First-principles data

ωB97X-D3(BJ) (ωB97X-V for some structures) run on WOF4···BH3 reactant complex on the gas-phase addition pathway to WH(BH2O)F4, singlet finished: S_rel (298 K, 1 bar, separated reactants as zero) = -142.0 J/(mol K)
ωB97X-D3(BJ) run on the reactant complex of the gas-phase oxidative addition Ru(CO)3 + HCl → RuHCl(CO)3, singlet finished: S_rel (298 K, 1 bar, separated reactants as zero) = -128.2 J/(mol K), overall charge on the first reactant's atoms by Hirshfeld (stockholder) partitioning = -0.21 e
ωB97X-D3(BJ) (ωB97X-V for some structures) run on the reactant complex of the gas-phase reaction Ru(C6H6) + Si(NH2)4 → RuH(NHSi(NH2)3)(C6H6), triplet; second reactant: a molecular model of an amino group; surface modeled: silicon nitride finished: S_rel (298 K, 1 bar, separated reactants as zero) = -153.9 J/(mol K)
ωB97X-D3(BJ) run on the reactant complex of the gas-phase addition WO2Cl2 + NH3 → W(NH2O)(OH)Cl2, singlet finished: S_rel (298 K, 1 bar, separated reactants as zero) = -144.2 J/(mol K), d(W–N) of the additional bond between the reactants = 2.27 angstrom, order of the additional tungsten-nitrogen bond between the two reacting species from Mayer analysis = 0.45, overall charge on the first reactant's atoms by Hirshfeld (stockholder) partitioning = -0.32 e
ωB97X-D3(BJ) run on the reactant complex of the gas-phase reaction Al(CH3)3 + SiCl(OSiH3)3 → Al(CH3)2Cl + Si(CH3)(OSiH3)3, singlet; second reactant: a molecular model of a chloride; surface modeled: silica finished: S_rel (298 K, 1 bar, separated reactants as zero) = -216.6 J/(mol K), d(Al–O) of the additional bond between the reactants = 2.06 angstrom, order of the additional aluminum-oxygen bond between the two reacting species from Mayer analysis = 0.33, overall charge on the first reactant's atoms by Hirshfeld (stockholder) partitioning = -0.20 e
ωB97X-D3(BJ) run on post-reaction complex for the gas-phase ligand metathesis AlF3 + SiH2Cl2 → AlClF2 + SiH2ClF, singlet finished: S_rel (298 K, 1 bar, separated reactants as zero) = -141.6 J/(mol K), overall charge on the first reactant's atoms by Hirshfeld (stockholder) partitioning = -0.09 e
ωB97X-D3(BJ) run on post-reaction complex for the gas-phase ligand metathesis RuOF4 + Al(CH3)3 → RuO(CH3)F3 + Al(CH3)2F, singlet finished: S_rel (298 K, 1 bar, separated reactants as zero) = -169.3 J/(mol K), d(F–Al) of the additional bond between the reactants = 1.87 angstrom, order of the additional fluorine-aluminum bond between the two reacting species from Mayer analysis = 0.47, overall charge on the first reactant's atoms by Hirshfeld (stockholder) partitioning = -0.15 e
ωB97X-D3(BJ) run on the reactant complex of the gas-phase protolysis PtCl2(CO)2 + HN(CH3)2 → Pt(N(CH3)2)Cl(CO)2 + HCl, singlet finished: S_rel (298 K, 1 bar, separated reactants as zero) = -153.8 J/(mol K), overall charge on the first reactant's atoms by Hirshfeld (stockholder) partitioning = -0.04 e
ωB97X-D3(BJ) run on reactant complex (RC) for the ligand-exchange reaction InCl3 + Zn(C2H5)2 → In(C2H5)Cl2 + Zn(C2H5)Cl in the gas phase, singlet finished: S_rel (298 K, 1 bar, separated reactants as zero) = -172.6 J/(mol K), d(In–C) of the additional bond between the reactants = 2.66 angstrom, order of the additional indium-carbon bond between the two reacting species from Mayer analysis = 0.23, overall charge on the first reactant's atoms by Hirshfeld (stockholder) partitioning = -0.02 e
ωB97X-D3(BJ) run on intermediate of the proton-transfer (protolysis) reaction TiBr4 + N2H4 → Ti(NH2NH)Br3 + HBr in the gas phase, singlet, whose only reacting bonds are the old H-N and the new Ti-N finished: S_rel (298 K, 1 bar, separated reactants as zero) = -147.5 J/(mol K), d(Br–H) of the additional bond between the reactants = 2.11 angstrom, order of the additional bromine-hydrogen bond between the two reacting species from Mayer analysis = 0.28, overall charge on the first reactant's atoms by Hirshfeld (stockholder) partitioning = -0.39 e
ωB97X-D3(BJ) run on intermediate in the gas-phase ligand-exchange reaction MoOCl4 + Al(CH3)3 → MoO(CH3)Cl3 + Al(CH3)2Cl, singlet, with both the old and the new bonds finished: S_rel (298 K, 1 bar, separated reactants as zero) = -178.6 J/(mol K), overall charge on the first reactant's atoms by Hirshfeld (stockholder) partitioning = 0.16 e
ωB97X-D3(BJ) (ωB97X-V for some structures) run on reactant complex of the gas-phase oxygen transfer Ru(PhEt) + N2O → RuO(PhEt) + N2, triplet; PhEt: ethylbenzene finished: S_rel (298 K, 1 bar, separated reactants as zero) = -152.1 J/(mol K)
ωB97X-D3(BJ) run on product adduct of the vapor-phase abstraction step PtCl2(CO)2 + H → PtCl(CO)2 + HCl, doublet finished: S_rel (298 K, 1 bar, separated reactants as zero) = -47.0 J/(mol K), overall charge on the first reactant's atoms by Hirshfeld (stockholder) partitioning = -0.10 e, spin density summed over the first reactant's atoms = 1.00
ωB97X-D3(BJ) run on reactant complex of the gas-phase reaction Hf(CH3O)3Cp + SiH(OSiH3)3 → Hf(Si(OSiH3)3)(CH3O)2Cp + CH3OH, singlet; second reactant: a molecular model of a hydride; surface modeled: silica finished: S_rel (298 K, 1 bar, separated reactants as zero) = -250.4 J/(mol K), d(Hf–O) of the additional bond between the reactants = 2.27 angstrom, order of the additional hafnium-oxygen bond between the two reacting species from Mayer analysis = 0.31, d(O–Si) of the additional bond between the reactants = 1.92 angstrom, order of the additional oxygen-silicon bond between the two reacting species from Mayer analysis = 0.55, overall charge on the first reactant's atoms by Hirshfeld (stockholder) partitioning = 0.20 e
ωB97X-D3(BJ) run on post-reaction complex for the gas-phase ligand metathesis Co(CH2CHCH2)(CO)3 + SiH2Cl2 → CoCl(CO)3 + SiH2ClCH2CHCH2, singlet finished: S_rel (298 K, 1 bar, separated reactants as zero) = -173.0 J/(mol K), overall charge on the first reactant's atoms by Hirshfeld (stockholder) partitioning = 0.22 e
ωB97X-D3(BJ) run on pre-reaction complex of the gas-phase protolysis WCl5 + HCOOH → W(HCOO)Cl4 + HCl, doublet finished: S_rel (298 K, 1 bar, separated reactants as zero) = -160.2 J/(mol K), overall charge on the first reactant's atoms by Hirshfeld (stockholder) partitioning = -0.17 e, spin density summed over the first reactant's atoms = 0.97